Computed values

When GaAl3O6 in P-1 is calculated with HSE06 hybrid DFT, the energy of formation is -2.84 eV per atom. When platinous oxide in P4_2/mmc, no. 131 is calculated with r2SCAN meta-GGA, the density is 13.61 g/cm³, the energy above competing phases is 106 meV/atom, the cohesive energy is 4.66 eV/atom and the states at Fermi level is 0.12 per eV per atom. In the lab, it shows a density of 14.1 g/cm³. When BeAl2SiO6 in I41/amd is calculated with r2SCAN meta-GGA, the shear modulus is 150 GPa and the Young's modulus is 368 GPa. We ran Meep, on r²SCAN+rVV10 with the gap of HSE06 on PbHg3Ti4O12 in R-3 and found that its efficiency of a flat lens's zone at 633 nm is 68 %. When Mg4HgCd3 in I4/mmm, no. 139 is calculated with r2SCAN meta-GGA, the energy of formation is -0.13 eV per atom. We ran r2SCAN meta-GGA on a (100) slab of Na3Au5S4 in Ccce, no. 68 and found that its surface energy is 0.31 J/m². We ran r²SCAN+rVV10 on Cs8AuTl6In5 in R-3c, no. 167 (temperature: 300) and found that its lattice thermal conductivity in its best direction at 300 K by the Boltzmann equation in r2SCAN is 0.21 W/(m K), its mean lattice thermal conductivity with one isotope of each element at 300 K by the Boltzmann equation in r2SCAN is 0.21 W/(m K), its share of the heat-carrying phonons' scattering that is by four-phonon collisions at 300 K by the Boltzmann equation in r2SCAN is 15.3 %, its free path beyond which half of the heat is carried at 300 K by the Boltzmann equation in r2SCAN is 18.3 nm, its lattice thermal conductivity along a at 300 K by the Boltzmann equation in r2SCAN is 0.20 W/(m K) and its lattice thermal conductivity along b at 300 K by the Boltzmann equation in r2SCAN is 0.20 W/(m K). We ran r²SCAN+U on Mg3WO5 in C2/m and found that its computed least direct gap is 1.74 eV. When the (21-30) surface of NiAs-type MgTe in P63/mmc is calculated with r²SCAN+rVV10, the surface energy is 0.60 J/m². When MgVO2 in P4/mmm, no. 123 (temperature: 300) is calculated with r²SCAN+U, the share of the heat-carrying phonons' scattering that is by four-phonon collisions at 300 K by the Boltzmann equation in r2SCAN+U is 9.8 % and the free path beyond which half of the heat is carried at 300 K by the Boltzmann equation in r2SCAN+U is 39.1 nm. We ran at 0 K, r²SCAN on AlPSe4 in I-4, no. 82 and found that its largest clamped Pockels coefficient r is 5.44 pm/V, its largest clamped n³r over the permittivity along the field is 9.73 pm/V and its clamped n³r in the best direction is 76.6 pm/V. We ran r2SCAN meta-GGA on Li2Si2O5 in Aem2 and found that its lattice thermal conductivity along a at 300 K by the Boltzmann equation in r2SCAN is 9.04 W/(m K), its lattice thermal conductivity along b at 300 K by the Boltzmann equation in r2SCAN is 10.56 W/(m K), its lattice thermal conductivity along c at 300 K by the Boltzmann equation in r2SCAN is 14.50 W/(m K), its free path beyond which half of the heat is carried at 300 K by the Boltzmann equation in r2SCAN is 80.7 nm, its mean lattice thermal conductivity with one isotope of each element at 300 K by the Boltzmann equation in r2SCAN is 11.46 W/(m K) and its share of the heat-carrying phonons' scattering that is by four-phonon collisions at 300 K by the Boltzmann equation in r2SCAN is 11.5 %. We ran r²SCAN+rVV10 on AlHf4S8 in F-43m, no. 216 and found that its volume is 20.6 Å³ per atom. When Ba6IrAu in R3, no. 146 (element: Ir) is calculated with r2SCAN meta-GGA, the range of the isomer shifts of ¹⁹³Ir's sites is 0.00 mm/s. We ran the Boltzmann equation for a metal (on r²SCAN's electron-phonon coupling, with PBEsol's spin-orbit correction) on AlB2-type thorium disilicide (spin-orbit: if heavy) and found that its phonon-limited resistivity at 300 K in r2SCAN, with any correction for spin-orbit coupling is 15.84 μΩ cm, its phonon-limited resistivity at 300 K along the best direction is 13.49 μΩ cm, its ratio of the highest to the lowest resistivity by direction is 1.80, its mean free path of electrons at 300 K in r2SCAN, with any correction for spin-orbit coupling is 9.0 nm, its Drude lifetime of the electrons at 300 K in r2SCAN, with any correction for spin-orbit coupling is 10.6 fs and its resistivity at 300 K of a square wire 8 nm wide in r2SCAN, with any correction for spin-orbit coupling is 25.6 μΩ cm. When InMo3Re3Te8 in R3, no. 146 is calculated with r²SCAN+rVV10, the net moment is 0.00 μB per atom. We ran a fit to the RPA's screening (on r²SCAN's bands) on PtGeS in Pca2_1, no. 29 and found that its inverse range of the screening is 1.38 Å⁻¹. We ran r²SCANh on LiNb3O5F6 in C2/c and found that its energy of formation is -3.16 eV per atom. When CaAs2O6 in P-31m, no. 162 is calculated with HSE06 hybrid DFT, the energy of formation is -1.83 eV per atom. We ran r2SCAN meta-GGA on PaBeCSb in P4/nmm, no. 129 (temperature: 300) and found that its lattice thermal conductivity along c at 300 K by the Boltzmann equation in r2SCAN is 1.57 W/(m K). We ran r2SCAN meta-GGA on LiGa3Al6SnAs10 in R3m, no. 160 and found that its density is 4.22 g/cm³, its energy above competing phases is 11 meV/atom and its cohesive energy is 3.57 eV/atom. When copper(I) gallium oxide in R-3m, no. 166 (temperature: 300) is calculated with Boltzmann equation in PET-MAD, on a structure that the potential relaxed and DFT didn't, the mean lattice thermal conductivity at 300 K by the Boltzmann equation in a learned potential is 23.76 W/(m K), the lattice thermal conductivity in its best direction at 300 K by the Boltzmann equation in a learned potential is 37.06 W/(m K), the lattice thermal conductivity in its worst direction at 300 K by the Boltzmann equation in a learned potential is 17.11 W/(m K), the ratio of the best direction's lattice thermal conductivity to the worst's at 300 K by the Boltzmann equation in a learned potential is 2.17, the mean lattice thermal conductivity with one isotope of each element at 300 K by the Boltzmann equation in a learned potential is 24.25 W/(m K) and the mean width of the phonons, as a share of their frequency, at 300 K by the Boltzmann equation in a learned potential is 2.40 %. We ran HSE06 with spin-orbit coupling where it matters, at 300 K on Ga7AsN8 in Cm, no. 8 (carriers: electrons) and found that its density-of-states mass of the electrons in HSE06 is 1.10 mₑ. We ran r²SCAN with the gap of HSE06, with independent particles on Sn3Ge5Si2O20 in Cmm2, no. 35 and found that its highest principal long-wave refractive index is 1.95 and its energy of the single oscillator that stands for its dispersion is 11.6 eV.